optB86b-vdW gives a 6-layer stack of BN in Ab Ca Ab Bc Ca Ab stacking (stacking listed bottom to top, anions in uppercase) (remark: not checked against measurements; this method probably binds layers somewhat too strongly) a binding energy per pair of adjacent layers of 25.66 meV/Å².

LC-ωPBE-D3(BJ)/SMD//B3LYP-D4 predicts that the aqueous cleavage of the Si-N bond of Si(OPO(OH)2)(OH)2-NHSiH3 (a cluster model of nitride in phosphoric acid) by water (helped by NH3) (3 additional explicit water molecules, 1 M etchant, associative mechanism) (remark: this method missed its lab check) has a Gibbs free energy of association of the separated reactants into the reactant complex at 25 °C of -60.6 kJ mol⁻¹, a Gibbs free energy difference ΔG at 25 °C of transition state 1 (Si-O formation accompanied by H transfer) with respect to the sum of the isolated reactants of -9.5 kJ mol⁻¹, a ΔGIM relative to the sum of the isolated reactants (adduct intermediate, T = 25 °C) of -50.1 kJ mol⁻¹, a G_rel(TS2) at 25 °C (Si–N bond rupture, isolated reactants = 0) of -41.5 kJ mol⁻¹ and a G(product complex) − G(separated reactants) at 25 °C of -85.7 kJ mol⁻¹.

TASK predicts that substitutional aluminum (Al_In) near the interface in an amorphous Al2O3-on-In3GaZn2O8 stack, both layers amorphous (layer: amorphous In3GaZn2O8, distance from interface 1: 2.3 Å, bonded atoms: 5 O) (remark: one site in one model; involves a charge at which the stack's own anions bond to each other; the same calculation in HSE06 missed its lab check) has an effective correlation energy U_eff at charge state +1 of 0.08 eV.

binary-encounter-Bethe (BEB) theory on G0W0 levels//ωB97X-D3(BJ) gives gaseous Nb(NtBu)Cl (name: (tert-butylimido)chloroniobium) (remark: not checked against measurements) a total electron-impact ionization cross section Q_ion(8 eV) of 0.196 Å², a total electron-impact ionization cross section Q_ion(10 eV) of 0.831 Å², a total electron-impact ionization cross section Q_ion(12 eV) of 1.97 Å², a total electron-impact ionization cross section Q_ion(15 eV) of 5.03 Å², a total electron-impact ionization cross section Q_ion(20 eV) of 10.5 Å² and a total electron-impact ionization cross section Q_ion(30 eV) of 17.6 Å².

DFT (r2SCAN) gives a Zn atom (bonded to 4 O; 3.57 Å from the defect) at an O vacancy holding one H (charge -1; as H on metal; the missing O was bonded to 1 In, 1 Ga and 2 Zn; nearest metals In at 2.0 Å, Zn at 2.0 Å, Zn at 2.1 Å, Ga at 2.2 Å and Zn at 3.4 Å) in a-In–Ga–Zn–O with cation ratio In:Ga:Zn = 1:1:2 (remark: such values missed their lab check; a learned potential made the glass; metals trap two of the electrons, and in HSE06 such forms are almost never as stable as charge +1) a C_Q(⁶⁷Zn) of -19.7 MHz and an EFG tensor asymmetry of 0.85.

HISS predicts that an O vacancy with added N near the interface of amorphous Al2O3 on amorphous InGaZnO4 (6.6 Å into the amorphous InGaZnO4 from interface 2) (remark: one site in one model; includes a wider rearrangement of the stack; its depth differs with its charge; not checked against measurements) has a binding energy of N relative to a free N atom (positive if bound), charge state +1 before and after binding of 2.43 eV.

PBEsol on HSE06 geometries gives nitrogen at the oxygen position next to sodium at an interstitial site in quartz (SiO2) in P3_221 (charge -1, spin 1/2, about C1 symmetry, nucleus: Si with 4 O at 1.66 to 1.76 Å, with the most spin) (remark: this charge is never the stable one) a spin density integrated over the atom's Voronoi cell of 0.410 electrons.

hybrid DFT (HSE06) predicts that chromium at an interstitial site in rhombohedral Bi2Se3 (remark: a lower state may be missing; a charge may not be stable; this method missed its lab check on levels) has a PL band width W(300 K) for electron capture by the +3 state of 0.29 eV.

rev-vdW-DF2 gives the elementary step Si3H8* → SiH3SiH2SiH2* + H* on the Si termination of NiSi2(111) at 15.6 nm⁻² Ni precoverage (1.15 nm² surface supercell) (remark: this method missed its lab check on clean surfaces' barriers; an adsorbate has partly split; an adsorbed state may be short-lived) an Ea of the reverse step, with the products adsorbed apart as the reference of 0.78 eV.

DLPNO-CCSD(T)/CBS//B3LYP-D4 plus ωB97M-V/SMD solvation predicts that the aqueous cleavage of the Si-C bond of Si(OH)2-CH2 in the ring Si(OH)2CH2(SiH2CH2) (a cluster model of SiC or SiCO) by HF (3 additional explicit solvent waters, etchant standard state 1 mol/L, alternative (non-minimum) pathway, dissociative) (remark: this method missed its lab check; rough, as a constrained structure stands in for a saddle) has a free energy of activation ΔG_act (25 °C, max. rise from reactants or any prior minimum) of 128.3 kJ mol⁻¹.

LAK on r²SCAN geometries gives a Ga atom (bonded to 4 O; 3.95 Å from the defect) at interstitial H (charge -1; as H on metal; nearest metals Ga at 1.7 Å, Ga at 1.8 Å, Zn at 2.7 Å, Zn at 3.0 Å and Ga at 3.1 Å) in amorphous Ga-Zn-O with Ga:Zn = 2:1 (remark: such values missed their lab check; a learned potential made the glass; usually not the lowest form at this charge) a ⁷¹Ga quadrupolar coupling constant C_Q of -25.8 MHz.

LAK ΔSCF on r²SCAN geometries gives an O atom (neighbours Zn at 1.98 Å (which has 4 O), In at 2.05 Å (4 O), In at 2.22 Å (6 O); 2.28 Å from the defect) at an O vacancy (charge +2; the missing O was bonded to 3 In and 1 Zn; nearest metals Zn at 2.1 Å, In at 2.2 Å, In at 2.4 Å, In at 2.6 Å and In at 3.5 Å) in a-In–Ga–Zn–O with cation ratio In:Ga:Zn = 2:1:3 (remark: not checked against measurements; a learned potential made the glass; includes a lasting rearrangement of the glass; without the cell's charged background, about 0.2 eV higher per unit of positive charge) an O 1s core-level binding energy shift relative to the O average in the defect-free film of 0.43 eV.

r²SCAN+rVV10 gives the band of the antisymmetric deformation of CH3 bonded to Si (mixed with the antisymmetric deformation of CH3 bonded to N; 3 modes per cell) at the reacting site after the step SiMe3(NMe2) → SiMe3* + NMe2* on clean MgO(100) slab (1.4 nm² supercell) (remark: not checked against measurements; the product may have lower forms) an infrared band strength per cell for out-of-plane polarisation of 3.8 km/mol.

HISS gives H_i near the SiO2/Al0.25Ga0.75N interface, both polar faces of Al0.25Ga0.75N (in a-SiO2, 2.4 Å from interface 2 with the N face (000-1) of Al0.25Ga0.75N, relaxed with 1 O bond(s) at charge +1 and 1 Ga bond(s) at charge -1) (remark: one site in one model; its depth differs with its charge; the same calculation in HSE06 missed its lab check) a defect transition level (+1/-1) above EV of Al0.25Ga0.75N of 3.59 eV.

HSE06 on r²SCAN geometries predicts that an O atom (bonded to 2 Ga and 1 Zn; to 1 Ga and 2 Zn without the defect; 2.57 Å from the defect) at an O vacancy (charge +2; the missing O was bonded to 3 Ga; nearest metals Ga at 1.9 Å, Ga at 2.6 Å, Ga at 2.8 Å, Ga at 3.0 Å and Ga at 3.0 Å) in amorphous Ga-Zn-O with Ga:Zn = 5:1 (remark: such values missed their lab check; a learned potential made the glass; includes a lasting rearrangement of the glass) has a ¹⁷O QCC (C_Q) of 6.10 MHz.

rev-vdW-DF2 gives the reaction NH3* + F* → NH2* + HF* on Al/Cu-terminated η2-CuAl(001) (axes b < c < a) a r(N···H) of the scissile bond in the transition structure of 1.97 angstrom, a transition-state H–F distance for the bond being formed of 0.97 angstrom, a transition-state imaginary-mode wavenumber with immobile slab atoms, sign dropped of 161 cm⁻¹, a net charge on the adsorbate at the saddle point (Bader partitioning) of -0.96 e and a ZPE correction to Ea,fwd of -0.09 eV.

binary-encounter-Bethe (BEB) theory on G0W0 levels//ωB97X-D3(BJ) predicts that gaseous SiBr(NMe2) (name: bromo(dimethylamido)silicon) (remark: not checked against measurements) has a total electron-impact ionization cross section Q_ion(10 eV) of 0.252 Å², a total electron-impact ionization cross section Q_ion(12 eV) of 1.34 Å², a total electron-impact ionization cross section Q_ion(15 eV) of 3.45 Å², a total electron-impact ionization cross section Q_ion(20 eV) of 7.24 Å², a total electron-impact ionization cross section Q_ion(30 eV) of 12.3 Å² and a total electron-impact ionization cross section Q_ion(50 eV) of 15.8 Å².

DFT (r2SCAN) predicts that Zn at the Cu(111)/Al-terminated wurtzite AlN(0001) coincidence interface (Γ = 1/0.72 atoms/nm², 13:9 interface supercell, twisted by 13.9°, AlN lattice strained -2.2% and -2.2%) (remark: not checked against measurements; an idealized interface, with no sites tried inside the AlN; the conductor would break within itself first) has a free-surface segregation energy in copper, solute on the Cu fracture surface, referenced to a bulk substitutional site (negative if bound) of -0.24 eV.

transition-state theory on RPBE with PBEsol's prefactor gives a single Pt adatom at a B step (with a triangular microfacet) of Zr(0001) (remark: the same calculation in r2SCAN+rVV10 missed its lab check on barriers; the program warned about an electronic state; the slab's magnetism may be an artefact; only a scale, as the barrier is under 3 kT) a jump rate per path parallel to the step at its foot, 250 °C of 7.4e+10 s⁻¹ and a jump rate per path parallel to the step at its foot, 400 °C of 1.4e+11 s⁻¹.

ωB97M-V//ωB97X-D3(BJ) gives the gas-phase oxidative addition MoCp2 + GeH4 → MoH(GeH3)Cp2 (remark: this method missed its lab check on activation energies) an enthalpic barrier at 298 K from infinitely separated reactants along the triplet reaction path of 47.9 kJ mol⁻¹.

optB88-vdW//rev-vdW-DF2 gives the SiH3SiH2SiH2 adsorbate on the silicon-terminated (110) face of Mo3Si already covered by 8.9 additional silicon atoms per square nanometer (1.35 nm² surface supercell) (remark: the same calculation in rev-vdW-DF2 missed its lab check on clean surfaces) an E_f (vs. SiH4(g), H2(g)) of -0.81 eV.

harmonic transition-state theory on rev-vdW-DF2 gives the elementary step CH3CHNH* + * → CH3CNH* + H* on Pt(111) (remark: this method missed its lab check on barriers) a decadic logarithm of the forward rate coefficient in s⁻¹ at 200 °C of 8.3, a decadic logarithm of the forward rate coefficient in s⁻¹ at 300 °C of 9.3, a decadic logarithm of the forward rate coefficient in s⁻¹ at 400 °C of 10.0, a base-10 logarithm of the per-site reverse rate constant in s⁻¹ at 300 °C and unit coverages of 3.5 and a log10 of the reactive sticking probability at 300 °C of 0.0.

DFT (r2SCAN) gives heavily vanadium-doped SiGe (F-43m, 1.5×10²¹ dopant atoms/cm³ on 6.25% of the silicon sites) (ordered alloy, neutral dopants in a periodic supercell, undoped r2SCAN lattice parameters, without SOC) (remark: not checked against measurements) an E_VBM − EF of the pure host at equal hole concentration with a homogeneous compensating background charge of 0.448 eV.

ωB97X-D3(BJ) predicts that the gas-phase protolysis Cu(dmap)2 + (CH3)2NNH2 → Cu(CH3N(CH3)NH)(dmap) + Hdmap (Hdmap: 1-dimethylamino-2-propanol, dmap: 1-dimethylamino-2-propoxide) has a ΔS_rxn at 298 K and 1 bar of 36.6 J/(mol K) and a ΔZPE_rxn of -5.3 kJ mol⁻¹.